Formula  Method  Nearest-neighbor O–Ge distance (2 Ge atoms) [Å]  Force constant k of the O–Ge stretch (2 nearest Ge atoms) [eV/Å²]  Distance between O and its 3rd closest Ge neighbor [Å]  O–Ge stretching force constant for the 3rd nearest Ge atom [eV/Å²]
rutile GeO₂  HSE06  1.88  8.5  1.91  5.4